formula; case; functional; result
Sc-substituted polar orthorhombic Hf0.25Zr0.75O2 with Sc on 6.25% of cation sites and 1.56% of the O sites vacant to compensate it; σ = 0, single SQS configuration, Zr23Hf7Sc2O63; r²SCAN+rVV10; "cell volume divided by the number of cation sites 33.71 Å3; mean polar shift of the anions from ideal fluorite positions 0.273 Å"
antipolar orthorhombic (Pbca) Hf0.5Zr0.5O2 with Y on 6.25% of the cation sites and Ta on 6.25% of the cation sites; stress-free, one quasi-random Hf14Zr14Y2Ta2O64 cell; r²SCAN+rVV10; cell volume divided by the number of cation sites 33.41 Å3
polar orthorhombic (space group No. 29) ZrO2 co-substituted with Y (6.25% of cation sites) and Ga (6.25% of cation sites) plus compensating O-site vacancies (3.12% of O sites); σ = 0, single SQS configuration, Zr28Y2Ga2O62; r²SCAN+rVV10; "cell volume divided by the number of cation sites 34.00 Å3; mean polar shift of the anions from ideal fluorite positions 0.227 Å"
orthorhombic antipolar polymorph of Hf0.5Zr0.5O2 with Pbca symmetry; +2% biaxial strain relative to the polar phase's (111) plane, lowest-energy orientation for this phase, one Hf16Zr16O64 SQS cell; r²SCAN+rVV10; "cell volume divided by the number of cation sites 34.13 Å3; in-plane film stress, averaged over the two in-plane directions (tensile > 0) 8.4 GPa"